Calculated properties

At the DFT-r2SCAN level, TiAuAgCs2S4 (C222) shows an average volume per atom of 27.9 Å³/atom.
At the DFT (LDA) level, Al3PtY2 (R-3m) shows an average volume per atom of 18.4 Å³/atom.